Computed values

At the GFN1-xTB (tight binding) level, In3Al2P5 (R3m) ((11-20) plane strained biaxially by -2%) shows a volume of 23.9 Å³/atom.